[r2SCAN+rVV10] BaLaNiS3 (Cmcm, No. 63): minimum nickel–sulfur bond distance d_min = 2.32 Å, minimum lanthanum–sulfur bond distance d_min = 2.83 Å, minimum barium–sulfur bond distance d_min = 3.18 Å